DFT results

r2SCAN+SOC run on SrLaPt2P2 (space group P-3m1), neutral Pt vacancy, 24-atom cell, from the pure elements (remark: doubtful: it includes the strain energy of another functional's geometry) finished: formation energy = 1.45 eV
HSE run on gamma-Nb4N3 (space group No. 139), Pb(Nb) (5-fold site), 1 in 20 finished: density of states within about 0.4 eV of the Fermi level = 0.303 states/eV per atom
optPBE-vdW run on (001) Ag5In4 surface (space group No. 2), 8.8 Å film finished: work function = 4.28 eV
r²SCAN run on NbNiSn (space group No. 216), neutral v(Ni), 24-atom cell, from the pure elements finished: formation energy = 0.94 eV
LDA run on Ca2LaYGa4Si3Ge (space group No. 8) finished: theoretical band gap = 0.00 eV
r2SCAN+D3(BJ)-ATM run on KSb4F13 (space group No. 82), neutral v(F) (site 4 of 4), 36-atom cell finished: theoretical gap between filled and empty levels = 1.698 eV
LDA run on Nb2WSe2Te4 (space group No. 156), neutral v(Se) (site 2 of 2), 36-atom cell, from the pure elements (remark: doubtful: it includes the strain energy of another functional's geometry) finished: formation energy = 4.12 eV
SG4 run on (010) Rh2B surface (space group No. 62), 7.5 Å film (remark: doubtful: it includes the strain energy of another functional's geometry) finished: surface energy = 2.36 J/m²
TM run on CsMgBi (space group P4/nmm), (100) surface, 5.0 Å film finished: theoretical smallest direct gap = 0.966 eV
r2SCAN+SOC run on Na2CdBr4 (space group Cmmm), neutral Cd interstitial, 28-atom cell, from the pure elements (remark: doubtful: it includes the strain energy of another functional's geometry) finished: formation energy = 1.50 eV
HSE run on YScIn2N4 (space group No. 65), neutral Sc(Y), 32-atom cell, from the pure elements (remark: doubtful: it includes the strain energy of another functional's geometry) finished: formation energy = -0.25 eV
HSE run on KH2PO4 (space group Fdd2), Ge substituting for P, 1 in 4 finished: lattice constant a = 10.72 Å, lattice constant b = 10.94 Å, lattice constant c = 7.147 Å, mean distance from the doped site to its 4 nearest neighbours = 1.752 Å, change in volume per atom = 4.374 %
HSE06+D3(BJ) run on niobium diselenide (space group No. 194), Sb(Nb) (site 1 of 2), 1 in 12 finished: density of states within about 0.4 eV of the Fermi level = 0.466 states/eV per atom
r2SCAN+SOC run on (110) Ti2NbSb surface (space group No. 123), 4.9 Å film finished: density of states within about 0.2 eV of the Fermi level = 1.041 states/eV per atom
r²SCAN run on Pb4SnSe2Te3 (space group Imm2), (010) surface, 12.6 Å film finished: ionization energy = 4.53 eV
r²SCAN run on In4BiSb3 (space group No. 215) finished: density = 5.950 g/cm³, mean distance to the nearest neighbour = 2.855 Å, lattice constant a = 6.607 Å, mean distance from Sb to its 4 nearest neighbours = 2.849 Å, mean distance from Bi to its 4 nearest neighbours = 2.898 Å
r²SCAN run on Ag5Cu3 (space group No. 99), Fe(Cu) (site 1 of 3), 1 in 12 finished: substitution energy = 0.80 eV
r2SCAN+rVV10 run on MoRu2Ni2 (space group No. 107), W(Mo), 1 in 5 finished: substitution energy = 0.11 eV
HSE run on BaPdO3 (space group No. 186) (remark: doubtful) finished: hole mass (harmonic mean over directions) = 3.381 m_e
LDA run on (11-20) Hf2WTiC4 surface (space group No. 160), 6.3 Å film finished: work function = 3.59 eV
r²SCAN run on Ta3NbV2C3 (space group No. 8) finished: lattice constant a = 10.93 Å, lattice constant b = 3.060 Å, lattice constant c = 7.181 Å
mBEEF run on Pb3Zn2S2Te3 (space group No. 8), neutral Pb(Te) (site 3 of 3), 30-atom cell, from the pure elements (remark: doubtful: it includes the strain energy of another functional's geometry) finished: formation energy = 1.98 eV
GGA-PBEsol run on ZrIr2In (space group No. 123), Ta(Zr), 1 in 8 finished: density of states within about 0.4 eV of the Fermi level = 0.428 states/eV per atom
GGA-PBEsol run on Nb5Ir7 (space group No. 25), Cu(Ir) (site 5 of 5), 1 in 14 finished: substitution energy = 0.99 eV
HSE run on (001) TaRu2 surface (space group No. 141), 18.0 Å film (remark: doubtful: it includes the strain energy of another functional's geometry) finished: surface energy = 2.83 J/m²
HSE run on Cr7NiMo8B8 (space group Cm) finished: theoretical band gap = 0.00 eV
r²SCAN run on T′-La2CuO4 (space group I4/mmm), Se substituting for Cu, 1 in 5 finished: lattice constant a = 4.011 Å, lattice constant c = 12.65 Å, mean distance from the doped site to its 4 nearest neighbours = 2.109 Å, change in volume per atom = 1.194 %
SOGGA run on ordered Pb4SnSe3Te1.5S0.5 (space group No. 6) finished: formation energy = -0.44 eV per atom
r²SCAN run on V6RhPt (space group No. 200), Pd(Rh), 1 in 4 finished: substitution energy = 0.89 eV
HSE run on (11-20) K4CdBi2 surface (space group No. 166), 9.1 Å film finished: theoretical smallest direct gap = 0.549 eV
HSE run on K3Nb2BiO9 (space group No. 164), neutral v(K) (site 1 of 2), 30-atom cell finished: theoretical widest gap near the Fermi level = 2.105 eV, theoretical gap between filled and empty levels = 0.000 eV, net spin moment of the cell = 1 μB, largest spin moment on one atom = 0.136 μB
r2SCAN+D3(BJ) run on SbAsS3 (space group No. 62) finished: theoretical widest gap near the Fermi level = 1.511 eV, theoretical gap between filled and empty levels = 1.511 eV; vs experimental value: SbAsS3 (amorphous): optical gap 1.93 eV (film, 298 K, indirect allowed Tauc fit, as-prepared, optical transmission)